Simulation summary

According to HSE, a neutral Rh vacancy (site 1 of 3) in Y4Rh3Pd (P4/mmm) (32-atom cell, from the pure elements) (remark: doubtful: it includes the strain energy of another functional's geometry) has a formation energy of 1.95 eV.
At the GGA-PBEsol level, an Al substitutional on Si in TiSiO4 (#216) (1 in 4) shows a substitution energy of 2.55 eV.
According to GGA-PBEsol, a (100) slab of Cu2La2O5 (#12) (18.3 Å film) has a density of states within about 0.2 eV of the Fermi level of 0.276 states/eV per atom.
At the r²SCAN level, a (010) slab of CrLaSe3 (#62) (7.9 Å film) shows an electron affinity of 4.51 eV.
At the GGA-PBEsol level, the (100) surface of SrCa4S5 (C2/m) (11.6 Å film) shows an ionization energy of 4.50 eV.
At the TPSS level, a (110) slab of zinc-blende AlAs (#216) (8.0 Å film) shows a theoretical band gap of 1.21 eV. In experiments on bulk AlAs (zincblende, F-43m), the band gap is 2.15 eV (298 K).
According to r2SCAN+D3(BJ), a (110) slab of PtSbSe (#31) (9.6 Å film) has a density of states within about 0.2 eV of the Fermi level of 0.380 states/eV per atom.
According to GGA-PBEsol, AlAu2Pd2 (#139) has an elastic constant C33 of 193.9 GPa, an elastic constant C44 of 69.14 GPa, a Poisson's ratio (Hill average) of 0.403, a longitudinal speed of sound in a polycrystal of 4.050 km/s, a transverse speed of sound in a polycrystal of 1.632 km/s and an elastic Debye temperature of 221.9 K.
At the HISS level, a (11-20) slab of NiSrTeO6 (#149) (7.5 Å film) (remark: doubtful: the cells may be in different spin or electronic states, so their differences needn't come from the stated change) shows a theoretical band gap of 2.83 eV.
According to rVV10, a Mn substitutional on S (site 1 of 3) in ZrS3 (#11) (1 in 24) (remark: doubtful) has a substitution energy of 1.21 eV.
According to HSE, the (110) surface of Nb2VAu (P4/mmm) (11.4 Å film) has a work function of 4.39 eV.
According to BLYP, a (001) slab of Zn2IrMg2 (#15) (6.6 Å film) (remark: doubtful) has a density of states within about 0.2 eV of the Fermi level of 0.337 states/eV per atom.